Calculated properties

MnCoGe4 (I4/m) by DFT-r2SCAN → maximum ρλ over the transport axes 32.5 ×10⁻¹⁶ Ω m², transport spin polarization P_t 71 %
Y2RuGeSi (No. 12) by DFT-r2SCAN → maximum ρλ over the transport axes 46.8 ×10⁻¹⁶ Ω m², transport spin polarization P_t 33 %
Pt3InGa2 (No. 11) by DFT-r2SCAN → maximum ρλ over the transport axes 30.1 ×10⁻¹⁶ Ω m²
Ba3LaFe2O9 (No. 164) by r2SCAN+U → maximum ρλ over the transport axes 43.1 ×10⁻¹⁶ Ω m², transport spin polarization P_t 100 %